Simulation summary

Crystal & Symmetry & System & Functional & Remark & Result \\
\hline
MnRh2O4 & Fd-3m & -2.4% biaxial strain in the (001) plane & CHGNet 0.3.0 (machine-learned potential) & - & strain energy 2.750 meV/atom; direction-averaged in-plane stress σip (positive for tension) -1.823 GPa \\
W3MoS3Se5 & P3m1 & -2% uniaxial strain along [11-20] & PBE+D3(BJ) & - & strain energy 5.251 meV/atom; stress along the uniaxial loading direction (positive for tension) -4.473 GPa \\
rutile TiO2 & P42/mnm & +2.4% biaxial strain in the (100) plane, other dimensions held & GGA-PBEsol & - & strain energy 18.79 meV/atom; direction-averaged in-plane stress σip (positive for tension) 12.00 GPa \\
WSSe & P-3m1 & +1.5% strain applied along the [11-20] axis & CHGNet 0.3.0+D3(BJ) (machine-learned potential) & - & strain energy 1.287 meV/atom; stress along the uniaxial loading direction (positive for tension) 1.486 GPa \\
PdAu & R-3m & ε_biax = +0.75% in the (10-10) plane & PET-MAD-S 1.6 (machine-learned potential) & - & strain energy 0.761 meV/atom; direction-averaged in-plane stress σip (positive for tension) 0.969 GPa \\
Ga5AlN4P2 & Cm & ε_biax = +1% in the (001) plane & MS2 & - & strain energy 2.021 meV/atom; direction-averaged in-plane stress σip (positive for tension) 2.369 GPa \\
Ba3Ti3O8 & C2/m & +1% uniaxial strain along [100] & PET-OMat-S (machine-learned potential) & - & strain energy 0.794 meV/atom; stress along the uniaxial loading direction (positive for tension) 1.759 GPa \\
CdZnSn2O6 & R3 & (0001) biaxial strain, ε∥ = +1%, ε⊥ = 0 & GGA-PBEsol & doubtful & strain energy 2.758 meV/atom \\
GeSi9 & R3m & -2% strain applied along the [1-100] axis & GGA-PBE & - & strain energy 4.143 meV/atom; stress along the uniaxial loading direction (positive for tension) -3.160 GPa \\
MgZn3O4 & P3m1 & +1.5% strain applied along the [0001] axis & GGA-PBEsol & - & strain energy 1.052 meV/atom; stress along the uniaxial loading direction (positive for tension) 2.046 GPa \\
Al2SeS & P-6m2 & ε_biax = +2.25% in the (0001) plane & PBE+D3(BJ) & - & strain energy 8.478 meV/atom; direction-averaged in-plane stress σip (positive for tension) 2.590 GPa \\
hexagonal Pr2O3 & - & ε_biax = -2% in the (10-10) plane & MACE-MPA-0 (machine-learned potential) & - & strain energy 4.986 meV/atom; direction-averaged in-plane stress σip (positive for tension) -2.514 GPa \\
Ge9Si & R3m & +1% strain applied along the [11-20] axis & LDA & - & strain energy 0.902 meV/atom; stress along the uniaxial loading direction (positive for tension) 1.336 GPa \\
Cu2ZnSnSSe3 & Cm & +1% biaxial strain in the (001) plane & PET-OMat-S (machine-learned potential) & - & strain energy 1.021 meV/atom; direction-averaged in-plane stress σip (positive for tension) 0.683 GPa \\
KCoO2 & Cmme & ε_biax = +1% in the (001) plane & PET-OMat-S+D3(BJ) (machine-learned potential) & - & strain energy 1.615 meV/atom; direction-averaged in-plane stress σip (positive for tension) 1.811 GPa \\
Sn2S3Se & P3m1 & shear strain of +1.5% between the [11-20] and [1-100] directions & PBE+D3(BJ) & - & strain energy 0.711 meV/atom; τ 0.656 GPa \\